Simulation summary

According to rSCAN, Mg4Hg2STe5 (space group P3m1) (at 2 GPa) has a near-Fermi-level density of states (DOS, window half-width ≈ 0.4 eV) of 0.250 states/eV per atom.

At the DFT-PBEsol level, SnGe3Si10 (space group R3m) (-1% biaxial strain in the (0001) plane) shows a near-Fermi-level density of states (DOS, window half-width ≈ 0.4 eV) of 0.108 states/eV per atom, a strain-induced change in total energy of 2.451 meV atom⁻¹ and a mean in-plane stress (negative in compression) of -1.753 GPa.

At the DFT (r2SCAN) level, ordered VSnS3.5Se0.5 (space group P3m1) shows a near-Fermi-level density of states (DOS, window half-width ≈ 0.4 eV) of 0.357 states/eV per atom, a spin polarization P close to the Fermi level of 86.18 % and a maximum site-projected spin moment of 1.281 μB.

At the DFT (r2SCAN) level, Co9AuSn2 (space group P-3m1) shows a near-Fermi-level density of states (DOS, window half-width ≈ 0.4 eV) of 0.792 states/eV per atom, a spin polarization P close to the Fermi level of -60.11 % and a maximum site-projected spin moment of 2.107 μB.

At the SCAN+rVV10 level, Hf2MnNi3 (space group R-3m) (spins up-up-down-down) shows a near-Fermi-level density of states (DOS, window half-width ≈ 0.4 eV) of 0.752 states/eV per atom and a maximum site-projected spin moment of 3.036 μB.

According to OFR2, Mo3VSe4Te4 (space group Pm) (-1.5% uniaxial strain along [010]) has a near-Fermi-level density of states (DOS, window half-width ≈ 0.4 eV) of 0.402 states/eV per atom.

According to DFT (r2SCAN), BaCa3Rh6Cu2 (space group R3m) (-1.2% uniaxial strain along [0001]) has a near-Fermi-level density of states (DOS, window half-width ≈ 0.4 eV) of 0.867 states/eV per atom, a strain-induced change in total energy of 1.003 meV atom⁻¹ and a uniaxial normal stress (compression negative) of -1.577 GPa.

At the DFT-PBEsol level, LaNbVSi2C (space group P4/mmm) (at 15 GPa) shows a near-Fermi-level density of states (DOS, window half-width ≈ 0.4 eV) of 0.554 states/eV per atom.

At the DFT (LDA) level, Zr2FePd (space group P4/mmm) (spins parallel) shows a near-Fermi-level density of states (DOS, window half-width ≈ 0.4 eV) of 0.952 states/eV per atom, a spin polarization P close to the Fermi level of 9.77 % and a maximum site-projected spin moment of 0.687 μB.

At the HSE06+D3(BJ) level, TaPt3Se8 (space group C2/m) shows a near-Fermi-level density of states (DOS, window half-width ≈ 0.4 eV) of 0.228 states/eV per atom.

According to DFT (r2SCAN), Ru2PdNi3GeSi2 (space group Ama2) (at 3 GPa) has a near-Fermi-level density of states (DOS, window half-width ≈ 0.4 eV) of 0.561 states/eV per atom.

At the LAK level, HfSn2NbS8 (space group C2/m) shows a near-Fermi-level density of states (DOS, window half-width ≈ 0.4 eV) of 0.277 states/eV per atom.